- RbLi2BN2 (I4/mmm): HSE06 calculated bandgap energy 4.4 eV